Calculated properties

ordered Cd1.5Zn1.5As2 (P-42m) | PBE | mean atomic volume 24.0 Å³/atom